Calculated properties

- α′-Ag3In (Pm-3m), Ge substituting for In, 1 in 8: PBEsol (remark: doubtful) near-Fermi-level density of states (DOS, window half-width ≈ 0.4 eV) 0.325 states/eV per atom